{"formula": "CdSr2O3", "sg": "C2/m", "xc": "PBEsol+D3(BJ)", "remark": "doubtful", "hole conductivity effective mass (directional harmonic mean) [m_e]": 1.166}
{"formula": "β-Ge3N4", "case": "+1.2% shear strain between [1-100] and [11-20]", "xc": "PBEsol+D3(BJ)", "remark": "doubtful", "hole conductivity effective mass (directional harmonic mean) [m_e]": 7.725}
{"formula": "La4PtO8", "sg": "Cmmm", "xc": "r2SCAN+D3(BJ)-ATM", "remark": "doubtful", "hole conductivity effective mass (directional harmonic mean) [m_e]": 8.947}
{"formula": "MgSc2SnN4", "sg": "No. 25", "xc": "WC", "hole conductivity effective mass (directional harmonic mean) [m_e]": 0.233}
{"formula": "CTe2", "sg": "No. 60", "case": "-1.2% biaxial strain in the (001) plane", "xc": "rVV10", "hole conductivity effective mass (directional harmonic mean) [m_e]": 0.263, "strain energy [meV per atom]": 0.563, "⟨σ∥⟩ (tension positive) [GPa]": -0.225}
{"formula": "MgZn4STe4", "sg": "I-4m2", "case": "+4.5% uniaxial strain along [110], other dimensions held", "xc": "DFT-r2SCAN", "hole conductivity effective mass (directional harmonic mean) [m_e]": 0.298, "strain energy [meV per atom]": 11.76, "uniaxial tensile stress (negative in compression) [GPa]": 3.069}
{"formula": "CrGaB2O6", "sg": "No. 148", "case": "+2.25% uniaxial strain along [0001]", "xc": "WC", "remark": "doubtful", "hole conductivity effective mass (directional harmonic mean) [m_e]": 4.141}
{"formula": "Au2GaAsSe4", "sg": "I-4", "xc": "SCAN+rVV10", "remark": "doubtful", "hole conductivity effective mass (directional harmonic mean) [m_e]": 0.974}